crystal & space group & system & theory & remark & result \\
\hline
W3MoS5Te3 & Cm & neutral W_Te (site 3 of 3), supercell of 24 atoms & r²SCAN+D3(BJ)-ATM & doubtful: the moment doesn't fit the electron count, so bands are partly filled on this k-mesh & total magnetization of the cell 1.793 μB; maximum atom-resolved spin moment 0.835 μB \\
defect chalcopyrite cadmium thioaluminate & I-4 & Ge_Al (site 2 of 2), 1 in every 10 substituted & SCAN & - & total magnetization of the cell 1 μB; maximum atom-resolved spin moment 0.196 μB \\
NbMoCo4 & P-6m2 & Zn_Co (site 2 of 3), 1 in every 24 substituted & PBEsol & - & total magnetization of the cell 0.000 μB; maximum atom-resolved spin moment 0.000 μB \\
Ge6SnSe8 & - & As_Se (site 4 of 4) in a sheet, 1 in every 16 substituted & r2SCAN & - & total magnetization of the cell 1 μB; maximum atom-resolved spin moment 0.164 μB \\
NaAgMnTe2 & P3m1 & S_Te (next to 1 Ag and 3 Mn), 1 in every 12 substituted & TASK & not the ground state & total magnetization of the cell 30 μB; maximum atom-resolved spin moment 4.547 μB \\
MgPbSn2Te4 & P2/m & Bi_Pb, 1 in every 4 substituted & r²SCAN+rVV10 & doubtful & total magnetization of the cell 0.342 μB; maximum atom-resolved spin moment 0.132 μB \\
cubic spinel cadmium indate & - & Mg_In, Mg doping level: 25% & PBEsol & - & total magnetization of the cell 1 μB; maximum atom-resolved spin moment 0.129 μB \\
BaLaNO & R3m & neutral Ba_La, supercell of 28 atoms & PBEsol & doubtful: the moment doesn't fit the electron count, so bands are partly filled on this k-mesh & total magnetization of the cell 0.554 μB; maximum atom-resolved spin moment 0.079 μB \\
Sc2S3 & - & Bi substituting for S (3-fold site) in a sheet, 1 in 21 & TPSS & - & total magnetization of the cell 1 μB; maximum atom-resolved spin moment 0.460 μB \\
silicon & - & Te_Si, 1 in every 54 substituted & PBEsol & doubtful: the moment doesn't fit the electron count, so bands are partly filled on this k-mesh & total magnetization of the cell 1.053 μB; maximum atom-resolved spin moment 0.031 μB \\
rutile stannic oxide & - & Ag_Sn, 1 in every 8 substituted & r2SCAN & doubtful & total magnetization of the cell 0.500 μB; maximum atom-resolved spin moment 0.177 μB \\
zinc-blende InSb & F-43m & Gd substituting for In, 1 in 16 & LDA & doubtful & total magnetization of the cell 7.248 μB; maximum atom-resolved spin moment 7.229 μB \\
TiCoPtAl & R3m & neutral Pt_Co, supercell of 32 atoms & r²SCAN+rVV10 & doubtful: the moment doesn't fit the electron count, so bands are partly filled on this k-mesh & total magnetization of the cell 0.636 μB; maximum atom-resolved spin moment 1.661 μB \\
B3 zinc(II) oxide & - & As_O, 1 in every 16 substituted & HSEsol & - & total magnetization of the cell 1 μB; maximum atom-resolved spin moment 0.295 μB \\
InAl5P2As4 & P3m1 & neutral V_P (site 2 of 2), supercell of 48 atoms & vdW-DF2 & doubtful: the moment doesn't fit the electron count, so bands are partly filled on this k-mesh & total magnetization of the cell 0.778 μB; maximum atom-resolved spin moment 0.161 μB \\
zirconium oxide & C2/m & neutral V_Zr (site 2 of 2), supercell of 36 atoms & r2SCAN & doubtful: two programs disagree under PBEsol & total magnetization of the cell 4 μB; maximum atom-resolved spin moment 0.806 μB \\
Cs3PoSe & P-6 & As_Po (site 2 of 2), 1 in every 6 substituted & r²SCAN+D3(BJ) & - & total magnetization of the cell 1 μB; maximum atom-resolved spin moment 0.769 μB \\
CaWO4 & I41/a & Mn substituting for W, 25% Mn & AM05 & - & total magnetization of the cell 1 μB; maximum atom-resolved spin moment 0.767 μB \\
CdNiC2O6 & R-3 & neutral V_C, supercell of 40 atoms & r2SCAN & doubtful: the run may have ended in a false, metastable or unconverged electronic or spin state & total magnetization of the cell 11.99 μB; maximum atom-resolved spin moment 1.876 μB \\
Zr3Si5C8 & P3m1 & B_C (site 5 of 8), 1 in every 24 substituted & r2SCAN & - & total magnetization of the cell 1 μB; maximum atom-resolved spin moment 0.334 μB \\
ramsdellite titania & Pnma & H_O (site 2 of 2), 1 in every 16 substituted & PBEsol+SOC & - & total magnetization of the cell 0.998 μB; maximum atom-resolved spin moment 0.326 μB; largest orbital moment magnitude on any atom 0.006 μB \\
Mg2Ga10B3N3P12 & P1 & two solute atoms near each other & PBEsol & doubtful & total magnetization of the cell 0.240 μB; maximum atom-resolved spin moment 0.040 μB \\
TaVFe4 & F-43m & neutral Ta_V, supercell of 24 atoms & PBEsol+SOC & doubtful: the result may owe much to the strain of another method's geometry & total magnetization of the cell 19.56 μB; maximum atom-resolved spin moment 1.600 μB \\
β-beryllia & - & P_O, 1 in every 16 substituted & mTASK & - & total magnetization of the cell 0.997 μB; maximum atom-resolved spin moment 0.389 μB \\
zirconium germanate & C2/c & Bi_Ge, 1 in every 4 substituted & r2SCAN & - & total magnetization of the cell 1 μB; maximum atom-resolved spin moment 0.184 μB \\
Pb5SnS3Se3 & P3m1 & N substituting for S (site 1 of 3), 1 in 9 & PBEsol & doubtful & total magnetization of the cell 0.253 μB; maximum atom-resolved spin moment 0.027 μB \\
RbMgBO3 & P213 & neutral V_Rb, supercell of 24 atoms & r2SCAN & - & total magnetization of the cell 1 μB; maximum atom-resolved spin moment 0.105 μB \\
InAlB2N4 & Pmm2 & neutral Al vacancy, 32-atom cell & r2SCAN & - & total magnetization of the cell 1 μB; maximum atom-resolved spin moment 0.349 μB \\
C-type lutetium pyrosilicate & - & Ta_Lu, 1 in every 6 substituted & r2SCAN & - & total magnetization of the cell 2 μB \\
Sr2CrTaO6 & I4/m & Rb_Sr, 1 in every 8 substituted & r2SCAN & not the ground state & total magnetization of the cell 11 μB; maximum atom-resolved spin moment 2.330 μB \\
WSSe & P-6m2 & Bi substituting for Se, 12.5% Bi & mBEEF & doubtful: the moment doesn't fit the electron count, so bands are partly filled on this k-mesh & total magnetization of the cell 0.751 μB; maximum atom-resolved spin moment 0.101 μB \\
tetragonal perovskite strontium hafnate & - & W_Hf, 1 in every 6 substituted & WC & doubtful: the moment doesn't fit the electron count, so bands are partly filled on this k-mesh & total magnetization of the cell 1.875 μB; maximum atom-resolved spin moment 1.177 μB \\